Simulation summary

1. clean TiN(100), Xe atom (bonded to Ti of the surface) of reacted XeF2 (split into Xe (on Ti) and 2 × F (on Ti)), coverage 0.86 per nm²: r²SCAN ΔSCF on r²SCAN+rVV10 geometries (remark: not checked against measurements; other products may be lower) Xe 3d5/2 BE shift due to initial-state effects, relative to Xe with bonds to 2 F in XeF₂ vapor, with the adsorbate-free surface's WF added -3.78 eV
2. amorphous SiO2 with 4.1 OH per nm², Xe atom (in FXe; bonded to F, and to O of the surface) of reacted XeF2 (split into FXe (on O) and F (on Si)), coverage 0.69 per nm²: r²SCAN ΔSCF on r²SCAN+rVV10 geometries (remark: not checked against measurements; one small patch, and a learned potential made the glass; the surface is metastable, as it has a lower form; other products may be lower) Xe 3d5/2 binding-energy shift excluding final-state relaxation, relative to Xe coordinated to 2 F in gaseous XeF₂ -0.08 eV